{"compound": "trigonal MoPtS6Sn", "space_group": "#149", "system": "2D form, 1L", "method": "LDA", "remark": "doubtful: it includes the strain energy of another functional's geometry", "E_f [eV per atom]": -0.5}
{"compound": "monoclinic AuCuS4", "space_group": "#13", "method": "GGA-PBEsol", "E_f [eV per atom]": -0.1}
{"compound": "tetragonal Fe4GaTi3", "space_group": "#123", "method": "r²SCAN", "remark": "doubtful: it includes the strain energy of another functional's geometry", "E_f [eV per atom]": -0.2}
{"compound": "GaNbO4", "space_group": "Pnc2", "method": "SevenNet-l3i5 (machine-learned potential)", "E_f [eV per atom]": -2.2}
{"compound": "monoclinic P6Sc5Y", "space_group": "#12", "method": "r²SCAN", "E_f [eV per atom]": -1.7}
{"compound": "tetragonal Fe3LaTa2", "space_group": "#123", "method": "AM05", "remark": "doubtful: it includes the strain energy of another functional's geometry", "E_f [eV per atom]": 0.0}
{"compound": "RuAgCu2", "space_group": "P3m1", "method": "BEEF-vdW", "remark": "doubtful: it includes the strain energy of another functional's geometry", "E_f [eV per atom]": 0.3}
{"compound": "monoclinic Hf2Se10V2Zr", "space_group": "#12", "method": "BEEF-vdW", "remark": "doubtful: it includes the strain energy of another functional's geometry", "E_f [eV per atom]": -1.0}